Relaxed structures from a DFT study of a Si vacancy near the interface of Al2O3 on 4H-SiC(0001)

They can include metastable forms and reference structures, such as a clean host or a free molecule. Learned potentials proposed many of the starting structures, and made any amorphous part.

A periodic cell (Al50C75H4O81Si74, charge -3, net moment 1 μB), relaxed in r2SCAN:
284
Lattice="11.0974 0 0 -0.4268 11.0892 0 0.2194 0.2714 24.2736" pbc="T T T"
C 8.172 0.783 0.124
C 10.321 3.064 0.224
C 7.309 3.731 0.21
C 4.276 4.42 0.159
C 6.485 6.64 0.212
C 3.429 7.487 0.248
C 0.439 8.187 0.206
C 8.682 8.898 0.244
C 5.582 9.613 0.169
C 0.053 0.077 0.29
C 5.168 1.495 0.303
C 2.582 10.455 0.276
C 2.204 2.319 0.372
C 1.291 5.219 0.378
C 9.462 5.963 0.418
Si 6.476 0.246 0.819
Si 8.599 2.508 0.808
Si 5.597 3.25 0.844
Si 4.736 6.173 0.779
Si 6.895 8.383 0.793
Si 0.453 1.825 0.9
Si 7.73 5.439 0.907
Si 1.71 6.998 0.88
Si 3.916 9.182 0.895
Si 0.868 9.881 0.892
Si 8.997 10.666 0.864
Si 3.486 1.052 0.984
Si 2.637 4.034 1.01
Si 9.912 7.682 0.999
Si 10.707 4.728 1.069
C 6.462 0.277 2.726
C 8.592 2.511 2.729
C 5.593 3.251 2.731
C 4.728 6.216 2.686
C 6.916 8.423 2.684
C 3.873 9.19 2.743
C 3.467 1.04 2.82
C 0.485 1.793 2.782
C 2.62 4.001 2.83
C 7.733 5.463 2.773
C 1.752 6.959 2.756
C 9.882 7.692 2.841
C 0.905 9.913 2.773
C 9.016 10.655 2.753
C 10.719 4.73 2.889
Si 1.752 0.545 3.424
Si 9.863 1.29 3.405
Si 6.877 2.016 3.376
Si 3.906 2.78 3.438
Si 8.989 4.232 3.447
Si 6 4.996 3.386
Si 8.151 7.194 3.411
Si 5.186 7.94 3.398
Si 2.189 8.67 3.412
Si 10.293 9.427 3.426
Si 7.305 10.135 3.395
Si 4.334 10.879 3.426
Si 0.921 3.506 3.483
Si 3.046 5.741 3.472
Si 0.075 6.47 3.481
C 6.146 4.858 5.211
C 2.893 5.678 5.242
C 5.225 8.1 5.175
C 1.751 0.542 5.308
C 9.864 1.292 5.299
C 6.873 2.006 5.281
C 3.887 2.768 5.314
C 0.899 3.474 5.348
C 9.011 4.241 5.327
C 0.037 6.48 5.349
C 8.152 7.21 5.297
C 2.187 8.675 5.297
C 10.297 9.432 5.309
C 7.334 10.161 5.289
C 4.304 10.91 5.305
Si 6.452 0.276 5.908
Si 3.466 1.047 5.922
Si 0.472 1.771 5.937
Si 8.569 2.518 5.924
Si 5.588 3.27 5.926
Si 2.63 4.053 5.922
Si 10.73 4.737 5.943
Si 7.706 5.498 5.933
Si 1.81 6.921 5.928
Si 9.852 7.7 5.93
Si 6.824 8.415 5.899
Si 3.933 9.119 5.895
Si 0.92 9.895 5.926
Si 9.011 10.658 5.92
C 6.445 0.284 7.806
C 3.463 1.038 7.814
C 0.481 1.766 7.826
C 8.572 2.513 7.82
C 5.609 3.26 7.815
C 2.619 3.996 7.826
C 10.723 4.732 7.835
C 7.737 5.486 7.818
C 1.765 6.945 7.831
C 9.864 7.704 7.815
C 6.87 8.427 7.813
C 3.894 9.163 7.816
C 0.913 9.897 7.819
C 9.011 10.652 7.812
C 4.758 6.211 8.003
Si 8.138 0.78 8.431
Si 5.179 1.537 8.419
Si 2.198 2.282 8.437
Si 10.287 3 8.43
Si 7.305 3.78 8.445
Si 4.336 4.534 8.425
Si 1.349 5.224 8.448
Si 9.437 5.981 8.443
Si 3.504 7.408 8.431
Si 0.487 8.162 8.442
Si 8.563 8.92 8.435
Si 2.625 10.395 8.438
Si 10.727 11.123 8.43
Si 6.417 6.692 8.452
Si 5.593 9.639 8.453
C 8.119 0.776 10.34
C 5.18 1.539 10.304
C 10.273 2.985 10.323
C 9.467 5.995 10.329
C 8.573 8.934 10.328
C 10.726 11.112 10.322
C 2.193 2.272 10.364
C 7.324 3.792 10.379
C 4.323 4.447 10.363
C 1.34 5.203 10.371
C 6.502 6.699 10.387
C 3.437 7.457 10.381
C 0.483 8.163 10.355
C 5.585 9.643 10.389
C 2.611 10.422 10.364
Si 0.474 1.756 10.897
Si 8.555 2.499 10.886
Si 5.618 3.261 10.918
Si 2.633 3.994 10.946
Si 10.709 4.727 10.94
Si 4.761 6.207 10.894
Si 0.909 9.883 10.944
Si 8.997 10.649 10.9
Si 6.403 0.284 10.979
Si 3.487 1.064 10.95
Si 7.797 5.535 11.044
Si 1.76 6.921 10.967
Si 9.861 7.721 10.955
Si 6.877 8.407 11.018
Si 3.869 9.152 10.964
H 0.487 1.704 12.378
H 4.703 6.171 12.405
O 10.617 4.663 12.532
O 9.076 10.737 12.547
O 6.187 0.361 12.627
O 3.633 1.165 12.644
O 8.44 2.437 12.564
O 5.631 3.19 12.608
O 2.76 4.01 12.649
O 9.755 7.9 12.625
O 6.928 8.293 12.631
O 3.735 9.267 12.637
O 0.883 9.706 12.607
O 8.062 5.658 12.702
O 1.818 6.867 12.654
Al 4.033 2.928 13.538
Al 4.242 10.85 13.469
Al 9.335 4.155 13.623
Al 8.138 7.426 13.559
Al 9.56 1.078 13.727
Al 6.909 2.358 13.735
Al 2.031 8.506 13.65
Al 10.161 9.459 13.67
Al 2.554 5.449 13.896
O 10.306 2.655 14.142
O 10.459 11.145 14.423
O 7.963 1.037 14.612
O 5.124 1.961 14.645
O 7.732 3.769 14.607
O 8.717 8.912 14.631
O 2.717 10.167 14.619
O 3.94 4.418 14.728
O 2.887 7.109 14.734
O 0.482 8.803 14.779
O 2.005 1.676 14.909
Al 1.076 11.046 14.858
Al 0.695 2.822 15.039
O 1.272 4.569 14.965
O 9.76 5.256 15.046
O 5.15 10.475 15.147
O 7.618 6.832 15.248
Al 7.948 5.146 15.718
Al 6.681 11.195 15.78
Al 0.139 5.508 15.965
Al 3.817 9.63 16.065
Al 4.726 1.39 16.245
Al 8.142 8.394 16.221
Al 4.43 4.41 16.411
Al 2.836 7.178 16.485
O 10.945 2.418 16.634
O 0.966 6.911 16.619
Al 0.364 8.638 16.597
O 0.573 10.677 16.621
O 6.214 4.399 16.771
O 4.528 8.013 16.833
O 6.387 1.395 16.898
O 2.312 8.897 16.866
O 7.361 10.025 16.898
O 3.466 11.133 17.038
O 4.039 2.791 17.137
O 9.695 8.468 17.161
O 8.878 5.08 17.314
O 3.243 5.549 17.271
Al 0.22 0.957 17.535
O 0.335 4.729 17.635
Al 6.832 2.962 17.695
Al 10.026 3.591 17.747
O 7.277 7.456 17.722
Al 1.911 10.459 17.858
O 8.513 2.648 18.085
Al 5.614 7.785 18.223
O 1.828 1.121 18.36
Al 1.868 5.185 18.416
Al 8.632 6.488 18.36
O 9.637 11.256 18.52
Al 3.267 2.126 18.578
O 0.577 9.069 18.616
Al 7.118 10.321 18.683
O 5.533 9.497 18.884
Al 9.899 9.078 18.992
O 10.612 2.65 19.236
O 2.364 3.57 19.2
Al 9.137 1.481 19.397
O 6.145 3.47 19.363
O 9.82 7.236 19.42
O 2.668 10.04 19.371
O 7.364 0.82 19.541
O 4.594 1.197 19.47
O 5.346 6.471 19.533
O 8.176 9.296 19.603
O 1.684 6.447 19.684
Al 4.296 10.476 19.678
O 8.122 5.513 19.758
Al 1.777 8.426 19.832
Al 6.46 5.128 19.955
Al 0.995 2.851 20.113
Al 5.9 2.061 20.466
O 3.397 8.154 20.565
Al 9.429 6.282 20.927
O 10.202 9.735 20.891
O 1.505 1.373 21.02
Al 4.411 6.918 21.108
O 9.608 1.18 21.194
O 0.667 4.189 21.186
Al 1.501 5.812 21.439
Al 8.532 9.194 21.407
O 4.525 10.334 21.435
Al 11.142 0.274 21.487
O 1.36 9.06 21.519
O 4.407 2.559 21.594
O 3.413 5.47 21.591
O 11.017 6.841 21.73
O 8.285 7.403 21.701
O 7.199 2.344 21.784
O 6.45 5.154 21.781
O 5.747 7.897 21.844
O 9.247 4.689 22.005
Al 3.022 9.34 22.04
O 7.283 10.371 21.954
Al 2.961 1.444 22.128
Al 8.262 0.953 22.397
Al 7.654 3.96 22.533
Al 5.77 9.611 22.493
Al 3.921 4.065 22.629
Al 6.891 6.795 22.576
Al 0.016 8.492 22.57
Al 10.841 4.207 22.753
O 2.733 10.957 23.003
O 0.384 0.376 23.133
O 3.516 8.001 23.073
O 9.397 9.154 23.09
O 2.578 2.822 23.159
O 1.229 5.26 23.214
H 5.364 1.744 23.483
H 9.741 6.284 23.605

A periodic cell (Al50C75H4O81Si74, charge -2), relaxed in r2SCAN:
284
Lattice="11.0974 0 0 -0.4268 11.0892 0 0.2194 0.2714 24.2736" pbc="T T T"
C 8.177 0.779 0.122
C 10.326 3.061 0.221
C 7.313 3.728 0.205
C 4.28 4.419 0.161
C 6.486 6.638 0.211
C 0.444 8.185 0.208
C 8.685 8.895 0.248
C 5.586 9.609 0.17
C 0.058 0.072 0.291
C 5.172 1.491 0.298
C 3.432 7.488 0.256
C 2.587 10.454 0.279
C 2.211 2.316 0.374
C 1.295 5.216 0.377
C 9.468 5.961 0.412
Si 6.481 0.244 0.811
Si 8.603 2.505 0.8
Si 5.602 3.246 0.836
Si 4.739 6.171 0.77
Si 6.897 8.38 0.788
Si 0.458 1.822 0.892
Si 7.736 5.436 0.897
Si 1.713 6.994 0.878
Si 3.923 9.181 0.897
Si 0.874 9.877 0.89
Si 9.001 10.663 0.859
Si 3.492 1.05 0.982
Si 2.641 4.033 1.006
Si 9.918 7.678 0.994
Si 10.709 4.724 1.061
C 6.468 0.275 2.723
C 8.597 2.508 2.725
C 5.596 3.244 2.721
C 4.74 6.208 2.693
C 6.921 8.421 2.689
C 3.473 1.035 2.821
C 0.491 1.788 2.779
C 2.624 4 2.836
C 7.743 5.463 2.762
C 1.761 6.949 2.768
C 9.89 7.689 2.84
C 3.887 9.182 2.756
C 0.916 9.906 2.776
C 9.024 10.652 2.752
C 10.722 4.725 2.885
Si 1.757 0.54 3.422
Si 9.866 1.289 3.399
Si 6.882 2.016 3.371
Si 3.914 2.772 3.433
Si 8.991 4.229 3.44
Si 6.024 4.976 3.392
Si 8.161 7.188 3.403
Si 5.2 7.927 3.379
Si 2.196 8.666 3.417
Si 10.301 9.424 3.423
Si 7.314 10.138 3.385
Si 4.342 10.879 3.42
Si 0.919 3.499 3.472
Si 3.066 5.733 3.453
Si 0.076 6.463 3.474
C 6.135 4.871 5.189
C 5.241 8.1 5.195
C 1.756 0.538 5.308
C 9.867 1.291 5.295
C 6.875 2.002 5.276
C 3.894 2.755 5.311
C 0.902 3.479 5.342
C 9.017 4.24 5.322
C 2.899 5.666 5.266
C 0.056 6.467 5.346
C 8.166 7.204 5.292
C 2.194 8.669 5.308
C 10.303 9.429 5.308
C 7.331 10.159 5.282
C 4.318 10.893 5.304
Si 6.458 0.28 5.911
Si 3.469 1.037 5.925
Si 0.475 1.767 5.938
Si 8.569 2.518 5.92
Si 5.599 3.291 5.906
Si 2.63 4.016 5.941
Si 10.727 4.732 5.946
Si 7.688 5.486 5.911
Si 9.862 7.698 5.93
Si 6.861 8.419 5.915
Si 3.919 9.123 5.926
Si 0.918 9.897 5.933
Si 9.016 10.657 5.92
Si 1.804 6.937 5.959
C 6.441 0.292 7.805
C 3.459 1.042 7.813
C 0.476 1.77 7.825
C 8.566 2.518 7.816
C 5.601 3.275 7.803
C 2.607 3.995 7.831
C 10.715 4.735 7.833
C 7.721 5.492 7.803
C 1.753 6.952 7.845
C 9.859 7.707 7.812
C 6.868 8.438 7.814
C 3.886 9.173 7.829
C 0.908 9.901 7.822
C 9.006 10.657 7.81
C 4.722 6.238 7.996
Si 8.135 0.788 8.433
Si 5.174 1.548 8.416
Si 2.19 2.279 8.444
Si 10.279 3.002 8.432
Si 7.297 3.786 8.441
Si 4.321 4.532 8.422
Si 9.424 5.984 8.439
Si 6.415 6.706 8.441
Si 8.565 8.927 8.439
Si 10.721 11.129 8.434
Si 1.333 5.226 8.458
Si 3.474 7.435 8.463
Si 0.472 8.171 8.454
Si 5.59 9.653 8.46
Si 2.615 10.408 8.45
C 8.114 0.783 10.338
C 5.173 1.55 10.3
C 10.266 2.989 10.321
C 9.454 6.001 10.322
C 8.566 8.94 10.327
C 10.72 11.118 10.324
C 2.188 2.279 10.364
C 7.316 3.798 10.374
C 4.317 4.468 10.354
C 1.328 5.209 10.373
C 6.478 6.705 10.37
C 3.429 7.464 10.394
C 0.473 8.169 10.359
C 5.578 9.654 10.386
C 2.603 10.429 10.368
Si 0.467 1.763 10.902
Si 8.547 2.506 10.888
Si 5.612 3.27 10.918
Si 2.623 4.002 10.949
Si 10.693 4.731 10.941
Si 4.751 6.218 10.92
Si 8.99 10.656 10.906
Si 6.399 0.297 10.979
Si 3.482 1.071 10.954
Si 7.784 5.541 11.039
Si 1.745 6.926 10.979
Si 9.85 7.725 10.96
Si 6.868 8.417 11.012
Si 3.865 9.166 10.973
Si 0.901 9.888 10.952
H 0.485 1.712 12.38
H 4.709 6.179 12.424
O 10.597 4.67 12.53
O 9.07 10.741 12.548
O 6.183 0.372 12.623
O 3.627 1.169 12.643
O 8.432 2.444 12.562
O 5.617 3.197 12.603
O 2.759 4.018 12.644
O 9.745 7.902 12.625
O 6.916 8.292 12.62
O 3.74 9.277 12.638
O 0.879 9.704 12.61
O 8.035 5.675 12.689
O 1.808 6.87 12.657
Al 4.02 2.926 13.546
Al 4.241 10.858 13.478
Al 9.332 4.146 13.634
Al 8.124 7.43 13.559
Al 9.558 1.074 13.736
Al 6.901 2.359 13.736
Al 2.017 8.506 13.666
Al 10.158 9.456 13.68
Al 2.547 5.448 13.909
O 10.306 2.651 14.14
O 10.463 11.144 14.42
O 7.96 1.038 14.61
O 5.121 1.956 14.64
O 7.726 3.772 14.6
O 8.704 8.916 14.627
O 2.71 10.169 14.618
O 3.933 4.415 14.73
O 2.883 7.109 14.734
O 0.472 8.79 14.78
O 2.01 1.69 14.897
Al 1.08 11.062 14.864
Al 0.692 2.825 15.044
O 1.264 4.572 14.964
O 9.754 5.254 15.046
O 5.149 10.475 15.145
O 7.613 6.832 15.245
Al 7.939 5.146 15.721
Al 6.683 11.193 15.78
Al 0.131 5.511 15.969
Al 3.817 9.63 16.066
Al 4.73 1.39 16.247
Al 8.141 8.393 16.222
Al 4.432 4.411 16.413
Al 2.836 7.178 16.487
O 10.946 2.413 16.633
O 0.967 6.908 16.625
Al 0.364 8.635 16.601
O 0.576 10.684 16.62
O 6.219 4.4 16.766
O 4.528 8.014 16.83
O 6.391 1.395 16.896
O 2.311 8.897 16.862
O 7.361 10.024 16.9
O 3.467 11.134 17.036
O 4.044 2.791 17.136
O 9.695 8.467 17.159
O 8.877 5.077 17.314
O 3.245 5.549 17.269
Al 0.222 0.958 17.545
O 0.335 4.725 17.635
Al 6.837 2.962 17.692
Al 10.027 3.587 17.749
O 7.281 7.454 17.72
Al 1.912 10.459 17.858
O 8.517 2.642 18.087
Al 5.618 7.784 18.216
O 1.832 1.12 18.366
Al 1.869 5.183 18.413
Al 8.636 6.487 18.36
O 9.642 11.246 18.527
Al 3.272 2.126 18.578
O 0.578 9.072 18.616
Al 7.119 10.318 18.684
O 5.536 9.492 18.885
Al 9.898 9.08 18.989
O 10.619 2.639 19.235
O 2.369 3.569 19.199
Al 9.141 1.476 19.399
O 6.151 3.466 19.359
O 9.823 7.238 19.42
O 2.674 10.031 19.366
O 7.365 0.817 19.546
O 4.597 1.195 19.47
O 5.351 6.466 19.524
O 8.179 9.296 19.607
O 1.688 6.446 19.683
Al 4.299 10.475 19.675
O 8.127 5.512 19.759
Al 1.778 8.425 19.831
Al 6.466 5.123 19.949
Al 1.003 2.845 20.11
Al 5.91 2.054 20.459
O 3.394 8.147 20.575
Al 9.433 6.281 20.924
O 10.205 9.723 20.906
O 1.513 1.37 21.027
Al 4.417 6.908 21.088
O 9.615 1.173 21.197
O 0.675 4.184 21.185
Al 1.506 5.811 21.434
Al 8.531 9.188 21.407
O 4.524 10.332 21.434
Al 11.15 0.268 21.487
O 1.364 9.069 21.519
O 4.415 2.557 21.595
O 3.419 5.468 21.591
O 11.023 6.84 21.731
O 8.287 7.398 21.704
O 7.205 2.34 21.783
O 6.451 5.149 21.779
O 5.743 7.889 21.844
O 9.253 4.686 22.005
Al 3.026 9.336 22.039
O 7.283 10.364 21.959
Al 2.973 1.44 22.127
Al 8.265 0.947 22.392
Al 7.659 3.956 22.525
Al 5.768 9.605 22.488
Al 3.931 4.063 22.622
Al 6.89 6.789 22.571
Al 0.015 8.498 22.558
Al 10.846 4.202 22.746
O 2.745 10.954 23.015
O 0.392 0.359 23.135
O 3.518 8.011 23.089
O 9.394 9.147 23.098
O 2.592 2.817 23.165
O 1.235 5.256 23.215
H 5.364 1.736 23.479
H 9.754 6.285 23.6

A periodic cell (Al50C75H4O81Si74, charge -2), relaxed in r2SCAN:
284
Lattice="11.0974 0 0 -0.4268 11.0892 0 0.2194 0.2714 24.2736" pbc="T T T"
C 8.192 0.796 0.117
C 5.601 9.632 0.148
C 10.335 3.075 0.233
C 7.318 3.742 0.222
C 4.289 4.433 0.174
C 6.497 6.651 0.209
C 0.465 8.181 0.245
C 8.718 8.91 0.202
C 0.083 0.087 0.289
C 5.183 1.52 0.315
C 3.443 7.503 0.275
C 2.608 10.462 0.282
C 2.222 2.332 0.392
C 1.303 5.227 0.4
C 9.461 5.968 0.444
Si 6.929 8.407 0.738
Si 6.492 0.265 0.8
Si 8.612 2.519 0.806
Si 4.754 6.188 0.776
Si 9.022 10.677 0.843
Si 0.47 1.835 0.904
Si 5.611 3.272 0.867
Si 7.723 5.445 0.927
Si 1.737 6.998 0.913
Si 3.954 9.194 0.905
Si 0.898 9.886 0.9
Si 3.503 1.062 0.985
Si 2.653 4.053 1.031
Si 9.92 7.689 1.004
Si 10.713 4.734 1.075
C 6.994 8.467 2.601
C 6.48 0.302 2.709
C 8.604 2.525 2.73
C 4.756 6.233 2.686
C 9.053 10.673 2.737
C 3.482 1.051 2.82
C 0.506 1.805 2.79
C 5.604 3.281 2.771
C 7.713 5.472 2.81
C 1.789 6.956 2.816
C 3.932 9.203 2.768
C 0.945 9.909 2.79
C 2.636 4.037 2.874
C 10.722 4.74 2.898
C 9.897 7.697 2.852
Si 5.313 7.954 3.344
Si 7.333 10.162 3.347
Si 1.771 0.55 3.426
Si 9.877 1.304 3.398
Si 6.89 2.034 3.381
Si 8.986 4.245 3.447
Si 8.15 7.218 3.413
Si 2.255 8.682 3.44
Si 10.319 9.433 3.422
Si 4.36 10.9 3.417
Si 3.916 2.778 3.452
Si 0.923 3.515 3.488
Si 5.978 5.029 3.454
Si 3.12 5.77 3.484
Si 0.084 6.477 3.479
C 7.273 10.159 5.241
C 1.757 0.539 5.312
C 9.853 1.29 5.296
C 6.866 2.05 5.282
C 3.884 2.742 5.319
C 8.958 4.27 5.326
C 0.082 6.473 5.347
C 8.05 7.245 5.294
C 2.318 8.668 5.332
C 10.318 9.424 5.306
C 4.332 10.927 5.295
C 0.907 3.504 5.353
C 5.864 5.053 5.376
C 3.19 5.724 5.396
Si 6.546 8.489 5.842
Si 6.458 0.322 5.899
Si 3.465 1.031 5.93
Si 0.471 1.775 5.936
Si 8.557 2.529 5.923
Si 10.707 4.742 5.946
Si 7.63 5.525 5.924
Si 9.819 7.706 5.922
Si 0.96 9.89 5.936
Si 8.987 10.634 5.905
Si 5.554 3.304 5.952
Si 2.676 4.018 5.973
Si 1.848 6.949 5.957
Si 4.091 9.195 6.028
C 4.564 5.542 6.202
C 4.718 6.175 7.682
C 6.436 0.285 7.801
C 3.452 1.033 7.822
C 0.465 1.76 7.824
C 8.564 2.513 7.817
C 5.61 3.238 7.83
C 2.58 3.979 7.847
C 10.699 4.732 7.83
C 7.711 5.484 7.805
C 1.755 6.942 7.836
C 9.847 7.698 7.801
C 6.833 8.425 7.788
C 0.9 9.893 7.821
C 8.985 10.643 7.795
C 3.862 9.194 7.896
Si 8.125 0.781 8.429
Si 5.169 1.525 8.431
Si 10.273 2.995 8.431
Si 7.296 3.769 8.448
Si 4.312 4.486 8.355
Si 9.413 5.981 8.432
Si 6.405 6.701 8.394
Si 3.48 7.425 8.412
Si 0.463 8.166 8.44
Si 8.535 8.909 8.408
Si 10.702 11.115 8.421
Si 2.176 2.263 8.451
Si 1.318 5.212 8.456
Si 5.587 9.649 8.474
Si 2.591 10.409 8.475
C 8.104 0.774 10.336
C 5.161 1.533 10.31
C 10.258 2.979 10.321
C 4.311 4.464 10.321
C 9.439 5.992 10.312
C 6.431 6.686 10.315
C 3.453 7.417 10.334
C 0.469 8.155 10.346
C 8.551 8.924 10.307
C 10.705 11.103 10.313
C 2.179 2.264 10.37
C 7.31 3.787 10.371
C 1.314 5.196 10.368
C 5.574 9.65 10.389
C 2.587 10.419 10.386
Si 0.456 1.747 10.899
Si 8.541 2.496 10.889
Si 5.602 3.261 10.905
Si 2.62 3.993 10.934
Si 10.678 4.722 10.938
Si 4.744 6.186 10.931
Si 1.745 6.908 10.949
Si 9.839 7.714 10.947
Si 3.862 9.145 10.947
Si 8.976 10.64 10.896
Si 6.392 0.286 10.986
Si 3.471 1.057 10.969
Si 7.763 5.532 11.016
Si 6.851 8.401 10.983
Si 0.885 9.876 10.95
H 0.47 1.687 12.377
H 4.709 6.171 12.429
O 10.576 4.669 12.527
O 9.059 10.726 12.539
O 6.172 0.347 12.628
O 8.427 2.436 12.562
O 5.61 3.192 12.592
O 2.764 4.011 12.632
O 1.83 6.87 12.626
O 9.733 7.89 12.611
O 6.897 8.259 12.589
O 3.725 9.233 12.616
O 0.857 9.687 12.605
O 3.625 1.155 12.656
O 7.993 5.686 12.66
Al 4.024 2.918 13.544
Al 8.107 7.416 13.542
Al 4.231 10.818 13.465
Al 9.335 4.119 13.642
Al 9.551 1.056 13.73
Al 6.894 2.361 13.742
Al 2.011 8.49 13.654
Al 10.151 9.439 13.671
Al 2.548 5.433 13.903
O 10.309 2.631 14.134
O 10.456 11.127 14.412
O 7.954 1.033 14.606
O 5.136 1.976 14.649
O 7.727 3.772 14.594
O 8.69 8.906 14.611
O 2.708 10.148 14.6
O 3.931 4.409 14.725
O 2.872 7.093 14.723
O 0.466 8.772 14.774
O 2.006 1.674 14.894
Al 1.074 11.046 14.855
Al 0.692 2.814 15.042
O 1.261 4.561 14.953
O 9.755 5.236 15.045
O 5.142 10.469 15.134
O 7.611 6.821 15.233
Al 7.941 5.142 15.725
Al 6.676 11.187 15.774
Al 0.133 5.501 15.966
Al 3.815 9.623 16.061
Al 4.728 1.389 16.245
Al 8.137 8.385 16.212
Al 4.433 4.404 16.41
Al 2.836 7.171 16.479
O 10.945 2.414 16.63
O 0.969 6.899 16.621
Al 0.363 8.624 16.597
O 0.574 10.673 16.609
O 6.221 4.389 16.762
O 4.529 8.007 16.819
O 2.311 8.889 16.849
O 6.388 1.385 16.898
O 7.357 10.017 16.889
O 3.463 11.128 17.025
O 4.038 2.787 17.136
O 9.692 8.456 17.153
O 8.884 5.088 17.318
O 3.246 5.544 17.264
Al 0.221 0.952 17.529
O 0.339 4.721 17.631
Al 6.833 2.954 17.697
O 7.281 7.449 17.709
Al 10.026 3.591 17.75
Al 1.909 10.449 17.853
O 8.516 2.647 18.083
Al 5.621 7.786 18.207
O 1.829 1.111 18.355
Al 1.87 5.184 18.411
Al 8.65 6.507 18.36
O 9.627 11.254 18.5
Al 3.262 2.124 18.578
O 0.584 9.07 18.602
Al 7.119 10.32 18.676
O 5.532 9.496 18.872
Al 9.902 9.106 18.986
O 10.615 2.651 19.238
O 2.363 3.57 19.197
Al 9.142 1.48 19.396
O 6.154 3.473 19.363
O 9.835 7.254 19.43
O 2.679 10.022 19.36
O 7.369 0.819 19.545
O 4.594 1.202 19.468
O 5.354 6.473 19.522
O 8.17 9.286 19.593
O 1.691 6.443 19.684
Al 4.301 10.482 19.668
O 8.135 5.532 19.763
Al 1.771 8.429 19.84
Al 6.476 5.132 19.948
Al 0.997 2.857 20.116
Al 5.9 2.066 20.469
O 3.378 8.142 20.599
O 10.207 9.78 20.829
Al 9.441 6.296 20.931
O 1.521 1.384 21.017
Al 4.424 6.911 21.086
O 9.624 1.191 21.199
O 0.685 4.19 21.202
Al 1.526 5.81 21.441
Al 8.567 9.205 21.389
O 4.535 10.33 21.422
Al 11.161 0.277 21.489
O 1.356 9.086 21.534
O 4.413 2.564 21.602
O 3.43 5.471 21.598
O -0.057 6.838 21.741
O 8.304 7.419 21.721
O 7.205 2.351 21.788
O 6.46 5.159 21.78
O 5.745 7.893 21.845
O 9.258 4.701 22.018
Al 3.032 9.344 22.049
O 7.311 10.367 21.957
Al 2.961 1.454 22.138
Al 8.273 0.96 22.387
Al 7.662 3.967 22.536
Al 5.785 9.617 22.473
Al 3.94 4.069 22.637
Al 6.9 6.799 22.57
Al 0.066 8.46 22.606
Al 10.855 4.218 22.759
O 2.763 10.967 23.01
O 0.444 0.419 23.134
O 3.512 8.021 23.109
O 9.478 9.181 23.058
O 2.597 2.835 23.181
O 1.246 5.274 23.234
H 5.372 1.797 23.495
H 9.711 6.28 23.629
